Computed values

We ran r2SCAN on an unsupported 1.18-nm-thick nanosheet with (111) faces, made of cubic Mo (molybdenum) (space group Im-3m, No. 229) (thickness: 13 atomic layers, adsorbate: F (ordered, top side only), coverage: 5.8 atoms/nm²) and found that its vertical distance of fluorine above the slab's uppermost atom is 1.29 angstrom and its d_min(F_ads–Mo) is 2.08 angstrom.
We ran r2SCAN on an unsupported 1.17-nm-thick nanosheet with (110) faces, made of cubic Nb (niobium) (space group Im-3m, No. 229) (thickness: 5 atomic layers, adsorbate: F (ordered, top side only), coverage: 6.4 atoms/nm²) and found that its vertical distance of fluorine above the slab's uppermost atom is 1.38 angstrom and its d_min(F_ads–Nb) is 2.21 angstrom.